Calculated properties

rhombohedral KLiLu2O4 (space group R3m), compare: mixture by LDA against the same mixture relaxed again -> ΔE_LDA vs. competing-phase mixture 43 meV atom⁻¹
BaGa3AlThN6 (space group P1), compare: mixture by LDA against the same mixture relaxed again -> ΔE_LDA vs. competing-phase mixture 98 meV atom⁻¹
hexagonal HgWS2 (space group P-6m2), compare: mixture by LDA against the same mixture relaxed again -> ΔE_LDA vs. competing-phase mixture 27 meV atom⁻¹
trigonal AlHf7N8 (space group P3m1), compare: mixture by LDA against the same mixture relaxed again -> ΔE_LDA vs. competing-phase mixture 101 meV atom⁻¹